orthorhombic Fr2MgTe2 (space group Ibam) / GGA-PBEsol / heat of formation -1.0 eV/atom
orthorhombic GaAlNAs (space group P2221), ε_biax = -2% in the (010) plane / r²SCAN / lattice constant a 4.929 Å / cell parameter along the b axis 5.151 Å / c-axis lattice parameter 4.963 Å / ρ 4.892 g/cc / avg. NN distance rNN 2.083 Å / minimum first-shell coordination distance d_min of Ga 2.075 Å
Hf4PtPd (space group P4/mmm) / HISS / electronic DOS in a window of about ±0.2 eV centered on the Fermi energy 0.449 states/eV per atom
tetragonal CdSc2ZrO (space group P4/mmm), at the lattice parameters of MgSc2ZrO / HSE / electronic DOS in a window of about ±0.2 eV centered on the Fermi energy 0.481 states/eV per atom
tetragonal FeCd3Se4 (space group P-42m) / GGA-PBEsol / electronic DOS in a window of about ±0.4 eV centered on the Fermi energy 0.368 states/eV per atom / highest Γ-point phonon frequency of the simulation cell 240.8 1/cm / largest local magnetic moment (spin contribution) 3.166 μ_B
monoclinic In3GaP2Sb2 (space group Cm), at 2 GPa / MACE-MPA-0 (machine-learned potential) / wavenumber of the lowest-lying optical phonon at the Brillouin zone centre (negative if imaginary) 39.88 1/cm
tetragonal ScRh2Si2 (space group I4/mmm) / DFT-LDA (remark: without LO-TO splitting) / maximum zone-center phonon frequency (no LO-TO splitting) 534 1/cm
cubic CaBeGe (space group F-43m) / HSEsol / theoretical direct gap Eg,dir 1.974 eV